Computed values

Formula & Symmetry & Case & Method & Lowest optical phonon at the zone centre (negative if imaginary) [cm⁻¹] \\
\hline
SrLiAs & P-6m2 & - & HSE06 & 97.70 \\
GaPtCaBa & No. 160 & - & PET-OMAD-S (machine-learned potential) & 56.07 \\
SOCl2 & P21/m & - & HSE06+D3(BJ) & 35.91 \\
GaCdAgSe$_{3}$ & No. 8 & cell parameters taken from AgCdInSe$_{3}$ & PBEsol & 38.30 \\